{"formula": "thallium iron bromide (TlFeBr3)", "sg": "Pnma", "case": "(010) surface plane, 3.8 Å thick film", "xc": "r2SCAN", "EA [eV]": 4.2}
{"formula": "strontium gallium nitride (Sr3Ga3N5)", "sg": "P-1", "case": "phosphorus-on-nitrogen substitution (site 2 of 5), substitution level 1/20", "xc": "BEEF-vdW", "calculated width of the largest electronic gap close to EF [eV]": 1.524, "calculated highest occupied to lowest unoccupied eigenvalue gap [eV]": 1.524}
{"formula": "silver telluride (Ag3Te)", "sg": "P63/mmc", "case": "(0001) surface plane, 4.7 Å thick film", "xc": "r2SCAN", "surface energy per unit area [J/m^2]": 0.7}
{"formula": "dibarium nitride (Ba2N)", "sg": "R-3m", "case": "(10-11) surface plane, 16.8 Å thick film", "xc": "r2SCAN", "surface energy per unit area [J/m^2]": 0.3}